Q: What does rev-vdW-DF2 give for Ge2Sc2O5 [P-3m1]?
A: The density is 4.442 g/cc, the average nearest-neighbour interatomic distance is 2.202 Å, the lattice parameter a is 3.256 Å, the unit cell dimension c is 12.83 Å and the average nearest-neighbor distance at the 3-coordinate Sc site is 2.014 Å.